Si on Zn's site near the interface of amorphous Al2O3 on ZnO(11-20), 2.4 Å into the ZnO from interface 1 by TASK (remark: one site in one model; shallow levels aren't counted) => stable charge state for EF from EV to EC in ZnO 2 e